Computed values

Formula & Space group & Case & Functional & Remark & Surface energy γ [J m-2] \\
\hline
cubic AgCuSn & F-43m, No. 216 & (110) face, thickness t = 4.3 Å & HSE12s & doubtful: it includes the strain energy of another functional's geometry & 0.79 \\
monoclinic CrLaOSe2 & C2/m, No. 12 & (010) face, thickness t = 3.9 Å & r2SCAN meta-GGA & - & 0.64 \\
trigonal Cu4GaPd7 & P-3m1, No. 164 & (10-10) face, thickness t = 7.3 Å & HSE06 hybrid DFT & doubtful: it includes the strain energy of another functional's geometry & 1.46 \\
tetragonal As2HfMn4 & P4_2/mnm, No. 136 & (100) face, thickness t = 6.9 Å & DFT (PBEsol) & doubtful & 1.90 \\
tetragonal Pb5Se2Te3 & I4/mmm, No. 139 & (100) face, thickness t = 8.9 Å & HSE06 hybrid DFT & doubtful: it includes the strain energy of another functional's geometry & 0.21 \\
rhombohedral Ge5SSe3Te & R3m, No. 160 & (11-20) face, thickness t = 4.0 Å & BLYP & doubtful: it includes the strain energy of another functional's geometry & 0.01 \\
orthorhombic MgPd4Pt & Cmmm, No. 65 & (100) face, thickness t = 3.9 Å & r²SCAN+SOC & doubtful: it includes the strain energy of another functional's geometry & 1.72 \\
rhombohedral Cu2NiPd & R-3m, No. 166 & (10-10) face, thickness t = 6.7 Å & WC & doubtful: it includes the strain energy of another functional's geometry & 2.23 \\